First-principles data

formula  case  functional  remark  number of broken back bonds in the cell
In₀.₅Ga₀.₅As(110) surface carrying 8.2 adsorbed chlorine atoms per nm², with no adsorbates beforehand  simulation cell with a 1.46 nm² cross-section parallel to the surface  r2SCAN+rVV10  a rebuilt layer, which a real surface needn't reach; the alloy is an ordered stand-in  13
amorphous Si₃N₄ model with F and NH, rearranged, after 6.9 HF per square nanometre have adsorbed  simulation cell with a 1.16 nm² cross-section parallel to the surface  r2SCAN+rVV10  a rebuilt layer, which a real surface needn't reach; one patch of a glass that a learned potential made  13
HF-modified GaN(0001) (3.8 HF adsorbed per nm², top Ga initially 75% OH-capped and 25% H₂O-capped)  simulation cell with a 1.05 nm² cross-section parallel to the surface  r2SCAN+rVV10  a rebuilt layer, which a real surface needn't reach; the polar slab has an unscreened field; the starting surface has a lower form  8
HfN(100) surface carrying 19.6 adsorbed fluorine atoms per nm², with no adsorbates beforehand  simulation cell with a 0.81 nm² cross-section parallel to the surface  r2SCAN+rVV10  a rebuilt layer, which a real surface needn't reach; the slab may be too thin  16
monolayer MoS2, after adsorbing 8.6 F per nm²  1.40 nm² cell  r2SCAN+rVV10  a rebuilt layer, which a real surface needn't reach  8
Cl-covered Ge(100) at 9.4 Cl atoms/nm², starting from the clean p(2×2) buckled-dimer surface  simulation cell with a 1.28 nm² cross-section parallel to the surface  r2SCAN+rVV10  a rebuilt layer, which a real surface needn't reach  6
H-passivated 4H-SiC(0001), one H per surface Si, after H→Br exchange of 12.2 atoms per nm²  simulation cell with a 0.98 nm² cross-section parallel to the surface  r2SCAN+rVV10  a rebuilt layer, which a real surface needn't reach; on the hexagonally stacked one of this polytype's two terraces  12
F-covered Ag(111) at a coverage of 6.9 F atoms/nm², starting from the clean surface  simulation cell with a 0.86 nm² cross-section parallel to the surface  r2SCAN+rVV10  -  0
initially bare anatase TiO2(001), after adsorbing 5.5 HCl per nm²  1.28 nm² cell  r2SCAN+rVV10  a rebuilt layer, which a real surface needn't reach; the starting surface has a lower form  3
initially bare monoclinic WO3(001), after adsorbing 2.8 HCl per nm²  1.08 nm² cell  r2SCAN+rVV10  -  0
previously adsorbate-free noncrystalline Al₂O₃ surface in which 14.4 oxygen atoms per nm² have been exchanged for sulfur  simulation cell with a 1.11 nm² cross-section parallel to the surface  r2SCAN+rVV10  a rebuilt layer, which a real surface needn't reach; one patch of a glass that a learned potential made; the slab may be too thin  5
a rearranged form of bare monoclinic ZrO2(001), after adsorbing 0.9 HF per nm²  1.07 nm² cell  r2SCAN+rVV10  -  0